Simulation summary

r2SCAN meta-GGA predicts that tetragonal MgIr$_{2}$In (No. 123) has a mass density of 13.80 g/cm³, a nearest-neighbor distance averaged over all atoms of 2.735 Å, a lattice parameter along the a axis of 4.446 Å, a lattice parameter c of 3.189 Å and a mean distance between the magnesium site and the 12 closest atoms of 2.871 Å.
r2SCAN meta-GGA gives orthorhombic BaInZn$_{2}$Ge (No. 44) a mass density of 6.439 g/cm³, a nearest-neighbor distance averaged over all atoms of 2.800 Å, a lattice parameter along the a axis of 4.478 Å, a unit-cell parameter b of 4.602 Å, a lattice parameter c of 11.40 Å and an average distance from the Zn site to its first coordination shell of 2.711 Å.
HSE06 hybrid DFT gives KCdF2Br (P4/mmm) a mass density of 4.028 g/cm³, a nearest-neighbor distance averaged over all atoms of 2.531 Å, a lattice parameter along the a axis of 4.478 Å, a lattice parameter c of 5.538 Å and a mean distance between the fluorine site and the 2 closest atoms of 2.239 Å.
HSE06 hybrid DFT gives SrCaCdAsP (Cmc21) a mass density of 4.449 g/cm³, a nearest-neighbor distance averaged over all atoms of 2.817 Å, a lattice parameter along the a axis of 4.334 Å, a unit-cell parameter b of 17.14 Å, a lattice parameter c of 6.954 Å and an average distance between P and its 8 nearest neighbours of 2.983 Å.